First-principles data

Crystal & Space group & Case & Functional & Remark & Result & expt. \\
\hline
Ag3Cu3Sn2 & P-6m2 & +2.4% uniaxial strain along [1-100], other dimensions held & PBEsol & - & average DOS within approximately ±0.2 eV of the Fermi level 0.266 states/eV per atom; E(ε) − E(0) 3.854 meV per atom; uniaxial normal stress (compression negative) 3.168 GPa & - \\
Cd2Bi & P6/mmm & - & PBE & - & a-axis lattice constant 4.995 angstrom; cell length c 3.741 angstrom; D_calc 8.911 g/cm^3; avg. NN distance rNN 3.068 angstrom; shortest Bi–X distance (X any atom) 3.437 angstrom & - \\
ordered W0.5Mo0.5O3 & P4cc & +1% equibiaxial strain in (001) & PBEsol & - & out-of-plane strain ε⊥ for the (001) orientation -0.292 % & - \\
P-aurous bromide & - & - & r²SCAN+D3(BJ) & - & calculated direct band gap 1.872 eV & - \\
Mo2ZrVSe8 & P-3m1 & - & PBE+rVV10L & - & magnetic moment 0.09 Bohr magnetons per atom & - \\
MnFePd & I4mm & - & PW91 & - & magnetic moment 0.00 Bohr magnetons per atom & - \\
Sn6CO & P312 & - & r²SCAN & - & mean atomic volume 21.8 Å^3/atom & - \\
Sn3CGe2 & Cm & - & PBE & - & calculated band gap 0.00 eV & - \\
NbW2Mo3 & Cmm2 & +3% equibiaxial strain in (010) & PET-MAD-S 1.6 (machine-learned potential) & - & E(ε) − E(0) 29.81 meV per atom; mean in-plane normal stress in the tension-positive convention 9.470 GPa & - \\
BaSr2MgSn2O8 & P-3m1 & - & PW91 & doubtful: it includes the strain energy of another functional's geometry & formation energy -2.25 eV atom⁻¹ & - \\
α-cristobalite SiO2 & P41212 & -2% uniaxial strain along [001] & PBEsol & - & a-axis lattice constant 5.030 angstrom; cell length c 6.896 angstrom; D_calc 2.287 g/cm^3; avg. NN distance rNN 1.620 angstrom; shortest O nearest-neighbour distance 1.620 angstrom; longest O–X distance (X = first-shell neighbor) 1.621 angstrom & unstrained SiO2 (cristobalite, P41212): density = 2.26 g/cm³ (X-ray density, phase in fly ash sintered at 1200 C, X-ray diffraction); unstrained SiO2 (low-cristobalite, P41212): a = 4.973, c = 6.95 Å (X-ray diffraction) \\
ordered Mg0.5Zn0.5O & P3m1 & -3% equibiaxial strain in (0001) & PBEsol & - & εs 7.2 & - \\
ordered PbS0.25Se0.75 & P4/mmm & - & PBE & - & mean atomic volume 29.3 Å^3/atom & - \\
Ti5S8 & C2/m & +2.4% biaxial strain in the (001) plane & TPSS & - & average DOS within approximately ±0.4 eV of the Fermi level 0.608 states/eV per atom & - \\
perovskite barium metastannate & - & - & rigid-ion Morse (force field) & without LO-TO splitting & highest-frequency Γ mode without LO–TO splitting 666 cm-1 & highest zone-centre phonon = 723 cm⁻¹ (cubic perovskite, single crystal, LO3 mode, flux-grown, far-IR spectroscopy) \\
ordered W0.5Mo0.5Te2 & - & isolated sheet & optB88-vdW & - & calculated band gap 1.17 eV & - \\